crystal	space group	functional	remark	energy of mixing ΔE_mix (reference states: MgGaAlS3Se and MgGaVS3Se, both in space group Cm) [meV per atom]
AlGa2Mg2S6Se2V	Cm	AM05	doubtful: it includes the strain energy of another functional's geometry	-0.289